{"compound": "CaScB₄", "space_group": "P6/mmm", "system": "(11-20) surface plane, film thickness 9.5 Å", "method": "SCAN+rVV10", "work function [eV]": 3.14}
{"compound": "PdTeO₃", "space_group": "P2₁/m", "system": "N atom occupying an O lattice site (3-fold site), 1 in every 18 substituted", "method": "rVV10", "calculated gap between filled and empty levels [eV]": 0.140}
{"compound": "RbCrCl3", "space_group": "C2/c", "system": "(100) surface, 12.0 Å film", "method": "vdW-DF2", "remark": "not the ground state", "electron affinity [eV]": 3.36}
{"compound": "chalcopyrite lithium aluminum telluride", "system": "(110) surface plane, film thickness 20.2 Å", "method": "LAK", "calculated band gap [eV]": 2.62}